Simulation summary

[HSE06 on r2SCAN+rVV10 geometries] magnesium-doped Hf₀.₅Zr₀.₅O₂ in the polar Pca2_1 phase, Mg on 6.25% of cation sites with compensating V_O on 3.12% of O sites, (001) layer under equibiaxial strain of +2%, one Hf₁₅Zr₁₅Mg₂O₆₂ special quasi-random cell, domain-wall-free polarization reversal through the tetragonal phase (remark: the tetragonal structure is distorted): calculated band gap (at the transition state) = 5.65 eV
[HSE06] polar orthorhombic (Pca21) Hf0.75Zr0.25O2 with Mg on 3.12% of the cation sites and compensating vacancies on 1.56% of the O sites, stress-free, one quasi-random Hf23Zr8MgO63 cell (remark: not checked against measurements): calculated band gap (counting any defect levels) = 5.30 eV
[r²SCAN] polar orthorhombic (Pca21) Hf0.5Zr0.5O2 with Y on 6.25% of the cation sites and W on 3.12% of the cation sites, stress-free, one quasi-random Zr15Hf14Y2WO64 cell (remark: not checked against measurements): calculated band gap (counting any defect levels) = 2.96 eV
[HSE06 on r2SCAN+rVV10 geometries] polar orthorhombic (Pca21) ZrO2 with Y on 6.25% of the cation sites and W on 3.12% of the cation sites, stress-free, one quasi-random Zr29Y2WO64 cell, lowest unconstrained path found for polarization reversal in 32 formula units: calculated band gap (at the transition state) = 4.44 eV
[HSE06 on r2SCAN+rVV10 geometries] rock salt AlN with B on 4.17% of the cation sites and Lu on 4.17% of the cation sites, stress-free, one quasi-random Al44B2Lu2N48 cell (remark: this method missed its lab check): calculated band gap (counting any defect levels) = 4.59 eV
[HSE06 on r2SCAN+rVV10 geometries] scandium-doped HfO₂ in the polar Pca2_1 phase, Sc on 6.25% of cation sites with compensating V_O on 1.56% of O sites, (111) epitaxial film, -1% biaxial strain, alloy modeled by one Hf₃₀Sc₂O₆₃ SQS, polarization reversal of 32 formula units along the lowest path found without constraints: calculated band gap (at the transition state) = 5.37 eV
[HSE06 on r2SCAN+rVV10 geometries] wurtzite AlN with Ca on 8.33% of the cation sites and Zr on 8.33% of the cation sites, (0001) film at -2% biaxial strain, one quasi-random Al40Ca4Zr4N48 cell, lowest unconstrained path found for polarization reversal in 48 formula units: calculated band gap (at the transition state) = 3.74 eV
[r²SCAN] AlN:Zn,Ti (8.33 and 8.33 cat%, respectively), layered hexagonal structure with the layers fixed flat, ε_xx = ε_yy = +1% referred to the wurtzite phase's (0001) plane, one SQS realization, Al₄₀Zn₄Ti₄N₄₈ (remark: the same calculation in HSE06 missed its lab check): calculated band gap (counting any defect levels) = 1.43 eV
[HSE06 on r2SCAN+rVV10 geometries] indium-doped ZrO₂ in the polar Pca2_1 phase, In on 6.25% of cation sites with compensating V_O on 1.56% of O sites, (001) layer under equibiaxial strain of 0%, one Zr₃₀In₂O₆₃ special quasi-random cell, domain-wall-free polarization reversal through the tetragonal phase: calculated band gap (at the transition state) = 4.99 eV
[HSE06 on r2SCAN+rVV10 geometries] In/F co-doped SrZrO₃ perovskite (1 In replacing Zr and 1 F replacing O per 8 f.u.), space group P1, fully optimized lattice, most stable atomic arrangement found (remark: not checked against measurements): calculated band gap = 5.12 eV
[HSE06 on r2SCAN+rVV10 geometries] t-Hf₀.₅Zr₀.₅O₂ (P42/nmc) co-doped on the anion sublattice with 1.56% N and 1.56% F, unstressed, disorder represented by a single Hf₁₆Zr₁₆O₆₂NF quasirandom cell (remark: not checked against measurements): calculated band gap (counting any defect levels) = 5.38 eV
[HSE06 on r2SCAN+rVV10 geometries] wurtzite AlN with 2.08% Li and 4.17% Hf on the cation sublattice, zero pressure, single Al₄₅Hf₂LiN₄₈ SQS realization, uniform (no nucleation or domain walls) switching through the layered hexagonal structure: calculated band gap (at the transition state) = 4.36 eV
[HSE06 on r2SCAN+rVV10 geometries] bilayer of GaSe-type Ga2SSe (Se-Ga-Ga-S from the bottom) on GaS in AbbA BccB stacking, stacking order: bottom → top, anions: uppercase, in-plane lattices: strained to match (remark: not checked against measurements): calculated band gap = 2.68 eV
[HSE06 on r2SCAN+rVV10 geometries] lanthanum-doped HfO₂ in the polar Pca2_1 phase, La on 6.25% of cation sites with compensating V_O on 1.56% of O sites, (001) epitaxial film, +1% biaxial strain, alloy modeled by one Hf₃₀La₂O₆₃ SQS, polarization reversal of 32 formula units along the lowest path found without constraints: calculated band gap (at the transition state) = 5.47 eV
[HSE06 on r2SCAN+rVV10 geometries] As-doped layered hexagonal Al₀.₇₅Sc₀.₂₅N, held flat, with As on 2.08% of anion sites, unstressed, disorder represented by a single Al₃₆Sc₁₂N₄₇As quasirandom cell (remark: this method missed its lab check): calculated band gap (counting any defect levels) = 2.57 eV
[HSE06 on r2SCAN+rVV10 geometries] perovskite SrZrO₃ supercell of 8 formula units with 1 Zr replaced by Al and 1 H added interstitially, space group P1, fully optimized lattice, most stable atomic arrangement found (remark: not checked against measurements): calculated band gap = 5.23 eV
[DD-PBE0 on r2SCAN+rVV10 geometries] anatase-type TiO₂–HfO₂ superlattice with (001) stacking, fully relaxed C2/c cell, repeat of 2 + 1 cation layers (remark: not checked against measurements): calculated band gap = 4.00 eV
[PBEsol] layered hexagonal (held flat) AlN with Mg on 25% of the cation sites and Hf on 25% of the cation sites, with the dopants filling adjacent basal planes in turn, Al₂₄Mg₁₂Hf₁₂N₄₈ cell at its equilibrium lattice parameters (remark: the same calculation in HSE06 missed its lab check): calculated band gap (counting any defect levels) = 2.01 eV
[r2SCAN+rVV10] antipolar orthorhombic (Pbca) HfO2 with La on 6.25% of the cation sites and Nb on 6.25% of the cation sites, clamped to the polar phase's (001) plane at -2% biaxial strain, in its own lowest orientation, one quasi-random Hf28La2Nb2O64 cell (remark: not checked against measurements): calculated band gap (counting any defect levels) = 3.39 eV
[HSE06 on r2SCAN+rVV10 geometries] beryllium-doped HfO₂ in the polar Pca2_1 phase, Be on 3.12% of cation sites with compensating V_O on 1.56% of O sites, epitaxially strained to the (001) plane of the polar phase at -2% biaxial strain, in its own lowest-energy orientation, single Hf₃₁BeO₆₃ SQS (remark: not checked against measurements): calculated band gap (counting any defect levels) = 5.44 eV
[HSE06 on r2SCAN+rVV10 geometries] perovskite BaZrO3 with 1 In for Zr and 1 Nb for Zr in 8 formula units, lowest arrangement found, stress-free, space group P-1 (remark: not checked against measurements; its symmetry isn't settled): calculated band gap = 3.97 eV
[HSE06] tetragonal (P42/nmc) HfO2 with Al on 6.25% of the cation sites, Gd on 6.25% of the cation sites and compensating vacancies on 3.12% of the O sites, stress-free, one quasi-random Hf28Al2Gd2O62 cell (remark: not checked against measurements; the tetragonal cell is distorted, and is tetragonal only on average; 4f levels left out): calculated band gap (counting any defect levels) = 5.93 eV
[rev-vdW-DF2] monolayer GaSe on a polar monolayer of α-In2Se3-type In2Te3, 2×2 on √3×√3 cells, rotated by 30°, the polar layer strained to fit, the polar layer's dipole away from GaSe, which lies on its sixfold side (remark: not checked against measurements): calculated band gap = 0.64 eV
[HSE06 on r2SCAN+rVV10 geometries] parallel bilayer of Sb2Te3 in AbCaB AbCaB stacking, site order: bottom to top, uppercase = anion (remark: not checked against measurements): calculated band gap = 0.82 eV
[HSE06 on r2SCAN+rVV10 geometries] monolayer HfOBr₂ in the NbOI₂ structure, relaxed from a polar initial structure (remark: not checked against measurements; it has no polar well; another form is lower than the polar one): calculated band gap = 3.61 eV
[HSE06 on r2SCAN+rVV10 geometries] lanthanum-doped ZrO₂ in the polar Pca2_1 phase, La on 6.25% of cation sites with compensating V_O on 1.56% of O sites, epitaxially strained to the (111) plane of the polar phase at +1% biaxial strain, in its own lowest-energy orientation, single Zr₃₀La₂O₆₃ SQS (remark: not checked against measurements): calculated band gap (counting any defect levels) = 4.92 eV
[HSE06 on r2SCAN+rVV10 geometries] ZrO₂ (Pca2₁) doped with Sn at 6.25% of the cation sublattice, (111) layer under equibiaxial strain of 0%, one Zr₃₀Sn₂O₆₄ special quasi-random cell, domain-wall-free polarization reversal through the tetragonal phase: calculated band gap (at the transition state) = 5.53 eV
[r2SCAN+rVV10] m-phase HfO₂ (P21/c) containing silicon at 3.12% and cerium at 3.12% of all cations, unstressed, disorder represented by a single Hf₃₀SiCeO₆₄ quasirandom cell (remark: not checked against measurements): calculated band gap (counting any defect levels) = 2.46 eV
[HSE06 on r2SCAN+rVV10 geometries] Al,Ta-codoped polar orthorhombic Hf₀.₅Zr₀.₅O₂ (Pca2₁) with 6.25% Al and 6.25% Ta on the cation sites, ε = 0% (biaxial), (001) film, Hf₁₄Zr₁₄Al₂Ta₂O₆₄ SQS supercell, uniform P reversal, spacer and polar layers trading places: calculated band gap (at the transition state) = 5.40 eV
[HSE06 on r2SCAN+rVV10 geometries] wurtzite AlN with 8.33% Ca and 8.33% Hf on the cation sublattice, (0001) epitaxial film, +3% biaxial strain, alloy modeled by one Al₄₀Ca₄Hf₄N₄₈ SQS, polarization reversal of 48 formula units along the lowest path found without constraints: calculated band gap (at the transition state) = 3.82 eV
[HSE06 on r2SCAN+rVV10 geometries] layered hexagonal (held flat) AlN with Mg on 16.7% of the cation sites and Ge on 16.7% of the cation sites, stress-free, one quasi-random Al32Mg8Ge8N48 cell (remark: this method missed its lab check): calculated band gap (counting any defect levels) = 3.05 eV
[HSE06 on r2SCAN+rVV10 geometries] zinc-blende-type GaN alloyed with Sr and Ti at cation fractions of 4.17% and 4.17%, respectively, unstressed, disorder represented by a single Ga₄₄Sr₂Ti₂N₄₈ quasirandom cell (remark: this method missed its lab check): calculated band gap (counting any defect levels) = 2.40 eV